DFT results

Crystal & Symmetry & Functional & Remark & Enthalpy of mixing ΔH_mix from the Fm-3m end members Fr2LuInI6 and Rb2LuInI6 [meV/atom] \\
\hline
InLuRbFrI6 & #216 & r²SCAN+D4 & doubtful: the cell and its end members may not have kept one structure & 0.156 \\